[DFT (r2SCAN)] BeZn3Se4 (space group P-43m): Hill shear modulus = 34.80 GPa, VRH-averaged elastic modulus E = 89.30 GPa, single-crystal elastic constant C11 = 98.85 GPa, single-crystal elastic constant C12 = 53.39 GPa, single-crystal elastic constant C44 = 46.32 GPa, νH = 0.283
[hybrid DFT (HSE06)] tetragonal germania, Be_Ge defect, 1 in 16 (remark: doubtful: it includes the strain energy of another functional's geometry): substitution energy = 4.78 eV
[mBEEF] SrAu2Ga (space group P63/mmc), Cd substituting for Au, 1 in 16 (remark: doubtful: it includes the strain energy of another functional's geometry): substitution energy = 0.78 eV
[DFT (r2SCAN)] MgCd2ZnO4 (space group C2/m), (010) surface, 7.9 Å film: E_vac − E_VBM = 4.79 eV
[DFT (PBEsol)] SrScCuSSe2 (space group Cmcm), (110) slab, 7.5 Å film: surface energy per unit area = 0.68 J m-2
[DFT (PBEsol)] Rh8Cu (space group I4/mmm), (110) slab, 16.9 Å film: work function φ = 5.26 eV
[DFT-LDA] Te5S (space group P1): Hill shear modulus = 20.43 GPa, VRH-averaged elastic modulus E = 51.39 GPa, highest phonon frequency at q = 0 for the cell used in the calculation = 205.2 cm⁻¹, νH = 0.258
[r2SCAN+SOC] KSmF4 (space group Pnma), (001) slab, 7.7 Å film: electron affinity χ = 4.07 eV
[DFT (PBEsol)] In5P2As3 (space group I-4m2): single-crystal elastic constant C44 = 37.72 GPa, νH = 0.294, Vickers hardness predicted by an empirical model = 4.291 GPa, polycrystalline longitudinal sound velocity = 4.296 km/s, polycrystalline transverse sound velocity = 2.319 km/s, Debye temperature (elastic) = 256.7 K
[hybrid DFT (HSE06)] Y3Cu2Al (space group P4/mmm), neutral Y vacancy (14-fold site), 24-atom cell: DOS near EF (about ±0.4 eV) = 0.504 states/eV per atom
[HSE12s] Ti6PtGe2 (space group P-62m): DOS near EF (about ±0.4 eV) = 0.724 states/eV per atom
[DFT (PBEsol)] PdAuAg4 (space group C2/m), (100) slab, 12.8 Å film: DOS near EF (about ±0.2 eV) = 0.302 states/eV per atom
[DFT (PBEsol)] KPuCO5 (space group P6_3/mmc), neutral V_K defect, 48-atom cell: mean outward displacement of first-shell atoms from the defect site = 0.070 Å, largest displacement magnitude among host-lattice atoms = 0.086 Å
[rev-vdW-DF2] RuWO5 (space group Pmma), (100) slab, 9.6 Å film: DOS near EF (about ±0.2 eV) = 0.388 states/eV per atom
[hybrid DFT (HSE06)] LiTbSe2 (space group R-3m): maximum local spin moment = 5.904 μ_B
[DFT (PBEsol)] CePdSb (space group P6_3/mmc), (11-20) slab, 4.6 Å film: DOS near EF (about ±0.2 eV) = 2.952 states/eV per atom, spin polarization ratio near the Fermi energy = 94.34 %, maximum local spin moment = 0.836 μ_B